LiPtIn₂ (Fm3̄m) was studied in r2SCAN meta-GGA, where its crystallographic density Dx equals 10.24 g cm⁻³, its cohesive energy equals 3.61 eV atom⁻¹ and its DOS(EF) equals 0.23 per eV per atom.

TbNiCd (Cmcm) was studied in r2SCAN meta-GGA, where its crystallographic density Dx equals 9.07 g cm⁻³, its E_compound − E_competing phases equals -14 meV per atom and its DOS(EF) equals 0.63 per eV per atom.

Within r2SCAN meta-GGA, BiPO₄ (Cmcm) is found to have a crystallographic density Dx of 5.89 g cm⁻³ and a cohesive energy of 4.86 eV atom⁻¹. In the lab, BiPO4 (P21/m) shows a density of 6.323 g/cm³.

PrNiGe3 (I4mm) was studied in r2SCAN meta-GGA, where its crystallographic density Dx equals 7.47 g cm⁻³ and its DOS(EF) equals 0.213 per eV per atom.

GeS (P4/nmm) was studied in r2SCAN+D4, where its crystallographic density Dx equals 4.02 g cm⁻³. In the lab, GeS (amorphous) shows a density of 3.31 g/cm³.

Zn₄B₆O₁₂S (I4̄3m) was studied in r2SCAN+rVV10, where its crystallographic density Dx equals 4.15 g cm⁻³, its E_compound − E_competing phases equals -32 meV per atom and its cohesive energy equals 5.86 eV atom⁻¹.

Within r2SCAN meta-GGA, Ca2BiVO6 (Cmc21) is found to have a crystallographic density Dx of 4.93 g cm⁻³, an E_compound − E_competing phases of -40 meV per atom and a cohesive energy of 5.52 eV atom⁻¹.

rock-salt SrSe was studied in r2SCAN meta-GGA, where its crystallographic density Dx equals 4.48 g cm⁻³, its E_compound − E_competing phases equals -511 meV per atom and its cohesive energy equals 4.54 eV atom⁻¹. In the lab, it shows a density of 4.544 g/cm³ and a cohesive energy of 776 kJ/mol, or 4.02 eV per atom (heats of formation).

Within r2SCAN+D4, wurtsalt ZnZrN2 (P3m1) is found to have a crystallographic density Dx of 6.29 g cm⁻³ and an E_compound − E_competing phases of -54 meV per atom.

BaRh₄Ge₄ (I4/m) was studied in r2SCAN meta-GGA, where its crystallographic density Dx equals 8.21 g cm⁻³, its E_compound − E_competing phases equals 105 meV per atom, its cohesive energy equals 4.97 eV atom⁻¹ and its DOS(EF) equals 0.35 per eV per atom.

Th₂ZrIr₃Sn₃ (Amm2) was studied in DFT (PBEsol), where its crystallographic density Dx equals 13.01 g cm⁻³ and its DOS(EF) equals 0.25 per eV per atom.

BaZrO₃ (R3̄) was studied in r2SCAN+rVV10, where its crystallographic density Dx equals 5.67 g cm⁻³, its E_compound − E_competing phases equals 142 meV per atom and its cohesive energy equals 6.87 eV atom⁻¹. As measured, BaZrO3 (cubic perovskite, Pm-3m) has a density of 6.23 g/cm³ (theoretical density).